Simulation summary

formula	system	method	remark	result
gaseous SnCl(OMe)	name: chloro(methoxo)tin	ωB97M-V//ωB97X-D3(BJ)	not checked against measurements	vertical ionization energy 10.01 eV; adiabatic ionisation potential (AIP) 9.29 eV; vertical electron affinity EA_v 0.79 eV; AEA 1.08 eV; negative-ion vertical detachment energy 1.38 eV
gaseous MoEtCl3	name: trichloro(ethyl)molybdenum	ωB97M-V//ωB97X-D3(BJ)	not checked against measurements	vertical ionization energy 8.57 eV; adiabatic ionisation energy to the rearranged cation 8.23 eV; vertical electron affinity EA_v 1.61 eV; AEA 2.40 eV; negative-ion vertical detachment energy 3.06 eV
gaseous GaH2(SMe)	name: dihydrido(methanethiolato)gallium	ωB97M-V//ωB97X-D3(BJ)	not checked against measurements	vertical ionization energy 9.27 eV; adiabatic ionisation potential (AIP) 8.84 eV; AEA 0.36 eV; negative-ion vertical detachment energy 1.22 eV
gaseous Ga(NHMe)	name: (methylamido)gallium	PBE0-D3(BJ)//ωB97X-D3(BJ)	-	vertical ionization energy 8.39 eV
gaseous RuOCl2	name: dichlorooxoruthenium	ωB97M-V//ωB97X-D3(BJ)	not checked against measurements; a ground state's spin is unsure	vertical ionization energy 10.07 eV; adiabatic ionisation potential (AIP) 9.99 eV; vertical electron affinity EA_v 2.78 eV; AEA 3.11 eV
gaseous GaCl3(NHMe2)	name: trichloro(dimethylamine)gallium	PBE0-D3(BJ)//ωB97X-D3(BJ)	not checked against measurements	vertical ionization energy 10.37 eV; AIE (cation is a loosely bound fragment complex) 9.19 eV; AEA 0.62 eV; negative-ion vertical detachment energy 2.39 eV
gaseous CFCl	name: chlorofluoromethylene	PBE0-D3(BJ)//ωB97X-D3(BJ)	-	vertical ionization energy 10.78 eV; adiabatic ionisation potential (AIP) 9.90 eV
gaseous LaMe2(OH)	name: hydroxodimethyllanthanum	PBE0-D3(BJ)//ωB97X-D3(BJ)	not checked against measurements	vertical ionization energy 7.75 eV; adiabatic ionisation potential (AIP) 7.06 eV; vertical electron affinity EA_v 0.57 eV; AEA 0.61 eV; negative-ion vertical detachment energy 0.69 eV
gaseous ZnEt(NH2)	name: amido(ethyl)zinc	CCSD(T)//ωB97X-D3(BJ)	not checked against measurements	vertical ionization energy 8.92 eV; adiabatic ionisation potential (AIP) 8.65 eV
gaseous GaMe(NH3)	name: ammine(methyl)gallium	r2SCAN-D4//ωB97X-D3(BJ)	not checked against measurements	vertical ionization energy 6.87 eV; adiabatic ionisation potential (AIP) 6.50 eV
gaseous GaCpCl2	name: dichloro(cyclopentadienyl)gallium	B2GP-PLYP-D3(BJ)//ωB97X-D3(BJ)	not checked against measurements	vertical ionization energy 9.29 eV; adiabatic ionisation energy to the rearranged cation 8.54 eV; EA_ad (rearranged anion structure) 1.44 eV; vertical detachment energy of the rearranged anion 2.93 eV
gaseous SnMe3F	name: fluorotrimethyltin	r2SCAN-D4//ωB97X-D3(BJ)	not checked against measurements	vertical ionization energy 9.72 eV; adiabatic ionisation potential (AIP) 8.94 eV
gaseous Nb(NtBu)(OH)3	name: (tert-butylimido)trihydroxoniobium	r2SCAN-D4//ωB97X-D3(BJ)	not checked against measurements	vertical ionization energy 8.95 eV; adiabatic ionisation potential (AIP) 8.05 eV; AEA -0.04 eV; negative-ion vertical detachment energy 0.99 eV
gaseous LuS	name: lutetium monosulfide	r2SCAN-D4//ωB97X-D3(BJ)	not checked against measurements	vertical ionization energy 6.93 eV; adiabatic ionisation potential (AIP) 6.91 eV; vertical electron affinity EA_v 1.60 eV; AEA 1.65 eV; negative-ion vertical detachment energy 1.69 eV
gaseous Si(NMe2)3(OEt)	name: tris(dimethylamino)(ethoxy)silane	B2GP-PLYP-D3(BJ)//ωB97X-D3(BJ)	not checked against measurements	vertical ionization energy 7.91 eV; adiabatic ionisation potential (AIP) 7.16 eV
gaseous MoF5(NHtBu)	name: (tert-butylamido)pentafluoromolybdenum	ωB97M-V//ωB97X-D3(BJ)	not checked against measurements	vertical ionization energy 10.51 eV; vertical electron affinity EA_v 2.99 eV; AEA 3.66 eV; negative-ion vertical detachment energy 4.07 eV
gaseous Cu(nacnac)(CO)	name: carbonyl(N,N'-dimethyl-2,4-pentanediiminato)copper	ωB97M-V//ωB97X-D3(BJ)	not checked against measurements	vertical ionization energy 6.74 eV; adiabatic ionisation potential (AIP) 6.59 eV
gaseous FeCl2(CO)	name: carbonyldichloroiron	CCSD(T)//ωB97X-D3(BJ)	not checked against measurements	vertical ionization energy 9.59 eV; adiabatic ionisation potential (AIP) 9.38 eV
gaseous CdI2	name: cadmium diiodide	r2SCAN-D4//ωB97X-D3(BJ)	this method's mean absolute error is over its lab check's limit	vertical ionization energy 9.03 eV
gaseous CrO2Me2	name: dimethyldioxochromium	PBE0-D3(BJ)//ωB97X-D3(BJ)	not checked against measurements; the double hybrid and the other functionals disagree	vertical ionization energy 10.92 eV; adiabatic ionisation energy to the rearranged cation 8.03 eV; negative-ion vertical detachment energy 3.05 eV
gaseous Pd(acac)	name: (acetylacetonato)palladium	r2SCAN-D4//ωB97X-D3(BJ)	not checked against measurements	vertical ionization energy 7.53 eV; adiabatic ionisation potential (AIP) 7.23 eV; vertical electron affinity EA_v 0.48 eV; AEA 0.61 eV; negative-ion vertical detachment energy 1.25 eV
gaseous Pt(CO)3(NH3)	name: amminetricarbonylplatinum	ωB97M-V//ωB97X-D3(BJ)	not checked against measurements	vertical ionization energy 8.33 eV; adiabatic ionisation potential (AIP) 7.39 eV; vertical electron affinity EA_v 0.12 eV; adiabatic electron affinity (optimised anion fragmented but still loosely held together) 1.16 eV; vertical detachment energy of the anion (weakly bound fragments) 1.44 eV
gaseous Ir(CO)(CNMe)	name: carbonyl(methyl isocyanide)iridium	r2SCAN-D4//ωB97X-D3(BJ)	not checked against measurements	vertical ionization energy 7.49 eV; AEA 1.73 eV; negative-ion vertical detachment energy 2.47 eV
gaseous GaHI2	name: hydridodiiodogallium	B2GP-PLYP-D3(BJ)//ωB97X-D3(BJ)	-	vertical ionization energy 9.50 eV